Calculated properties

r2SCAN predicts that crystalline Zr3TaC4 on a-ZrO2, interfacial oxygen 2 nm⁻² (remark: a learned potential made the glass) has a work function of the parted electrode of 5.335 eV and a unrelaxed work of separation of 3.885 J/m². r2SCAN gives crystalline WN on amorphous ZrO2 with 4.5 O/nm² between them (remark: a learned potential made the glass) a work function of the parted electrode of 5.916 eV. r2SCAN predicts that crystalline Mo3HfN4 on a-HfSiO4, interfacial oxygen 2 nm⁻² (remark: a learned potential made the glass) has a work function of the parted electrode of 4.825 eV and a unrelaxed work of separation of 2.543 J/m². r2SCAN gives crystalline Mo3TiN4 on a-Al2O3 (remark: a learned potential made the glass) a work function of the parted electrode of 3.443 eV and a unrelaxed work of separation of 1.458 J/m². r2SCAN gives crystalline HfAlC2 on a-Al2O3, interfacial oxygen 2 nm⁻² (remark: a learned potential made the glass) a work function of the parted electrode of 4.386 eV and a unrelaxed work of separation of 2.971 J/m². r2SCAN predicts that Ru3Pt on a-ZrO2 (remark: a learned potential made the glass) has a work function of the parted electrode of 4.696 eV and a unrelaxed work of separation of 1.890 J/m². r2SCAN gives largely disordered LuRu on a-HfO2, interfacial oxygen 2 nm⁻² (remark: a learned potential made the glass) a work function of the parted electrode of 3.351 eV and a unrelaxed work of separation of 4.481 J/m². r2SCAN predicts that crystalline Ru3Ta on a-Al2O3, interfacial oxygen 2 nm⁻² (remark: a learned potential made the glass) has a work function of the parted electrode of 4.974 eV and a unrelaxed work of separation of 2.113 J/m². r2SCAN predicts that crystalline WYN2 on a-Al2O3 (remark: a learned potential made the glass) has a work function of the parted electrode of 2.929 eV and a unrelaxed work of separation of 2.147 J/m². r2SCAN gives largely disordered Al3Pb on amorphous HfO2 with 4.5 O/nm² between them (remark: a learned potential made the glass) a work function of the parted electrode of 4.412 eV. r2SCAN predicts that crystalline Mo3YC4 on a-ZrO2, interfacial oxygen 4.5 nm⁻² (remark: a learned potential made the glass) has a work function of the parted electrode of 4.159 eV. r2SCAN predicts that crystalline NbZrC2 on a-ZrO2, interfacial oxygen 4.5 nm⁻² (remark: a learned potential made the glass) has a work function of the parted electrode of 4.770 eV. r2SCAN predicts that crystalline HfN on a-Al2O3 (remark: a learned potential made the glass) has a work function of the parted electrode of 4.738 eV and a unrelaxed work of separation of 1.106 J/m². r2SCAN predicts that crystalline MoVN2 on a-ZrO2, interfacial oxygen 4.5 nm⁻² (remark: a learned potential made the glass) has a work function of the parted electrode of 5.930 eV. r2SCAN predicts that Pd on a-ZrO2 (remark: a learned potential made the glass) has a work function of the parted electrode of 4.926 eV and a unrelaxed work of separation of 1.200 J/m². r2SCAN gives BeZr on a-HfO2 (remark: a learned potential made the glass) a work function of the parted electrode of 3.523 eV and a unrelaxed work of separation of 3.601 J/m².